Computed values

Calculations on a Cl atom (bonded to C of the surface) of reacted SiCl4 (split into Cl3Si (on C) and Cl (on C)) on bare diamond(100), with symmetric dimers (2×1) (0.99 nm⁻² coverage) with r²SCAN+rVV10 (remark: other products may be lower) yield a Cl(adsorbate)-C(surface) bond distance of 1.78 Å and a Δz above the uppermost heavy atom of the adsorbate-free surface of 1.6 Å.